First-principles data

NH$_{3}$/Al$_{3}$Sc(111) with mixed Al/Sc termination by optB88-vdW//rev-vdW-DF2 (remark: the same calculation in rev-vdW-DF2 missed its lab check on binding energies) => adsorption Gibbs free energy ΔG$_{ads}$(T, p) at T = 200 °C and p = 10 Pa, harmonic approximation 0.06 eV, adsorption Gibbs free energy ΔG$_{ads}$(T, p) at T = 300 °C and p = 10 Pa, harmonic approximation 0.27 eV, adsorption Gibbs free energy ΔG$_{ads}$(T, p) at T = 400 °C and p = 10 Pa, harmonic approximation 0.48 eV
MoO$_{3}$/Mo(111) by RPBE//rev-vdW-DF2 (remark: the same calculation in rev-vdW-DF2 missed its lab check on binding energies) => adsorption Gibbs free energy ΔG$_{ads}$(T, p) at T = 200 °C and p = 10 Pa, harmonic approximation -5.13 eV, adsorption Gibbs free energy ΔG$_{ads}$(T, p) at T = 300 °C and p = 10 Pa, harmonic approximation -4.84 eV, adsorption Gibbs free energy ΔG$_{ads}$(T, p) at T = 400 °C and p = 10 Pa, harmonic approximation -4.56 eV